At the RPBE level, S on Co's site at the basal ⟨a⟩ edge dislocation in Co [P63/mmc] (Burgers vector 1/3⟨11-20⟩, line along ⟨1-100⟩, glide plane (0001), one defect per 8.7 Å of line) shows a nearest-neighbor distance of S at the dislocation core of 2.32 Å, a Löwdin charge on S at the dislocation core of -0.37 e, a m<sub>Hirshfeld</sub>(S) at the dislocation core of 0.04 μB, a core-centre distance of the minimum-energy site of 5.0 Å and a ΔV/V (Voronoi) of its most favorable site in the clean core of -2.4 %.
According to GGA-PBEsol, S on Ir's site at the 1/2⟨110⟩ 60° dislocation in Ir [Fm-3m] (Burgers vector 1/2⟨110⟩, line along ⟨110⟩, glide plane (111), one defect per 8.1 Å of line) has a nearest-neighbor distance of S at the dislocation core of 2.29 Å, a Löwdin charge on S at the dislocation core of 0.00 e, a core-centre distance of the minimum-energy site of 4.5 Å and a ΔV/V (Voronoi) of its most favorable site in the clean core of 8.2 %.
At the r²SCAN level, sulfur replacing carbon at the silicon-core 90° Shockley partial basal dislocation in silicon carbide [P6<sub>3</sub>mc] (4H polytype, Burgers vector 1/3⟨1-100⟩, line along ⟨11-20⟩, glide plane (0001), core structure: glide set, with the double-period reconstruction, one defect per 12.3 Å of line) shows a shortest interatomic distance from S in the bulk crystal (charge state +2) of 2.18 Å and a q_Löwdin(S), bulk, defect charge +2 of 0.00 e.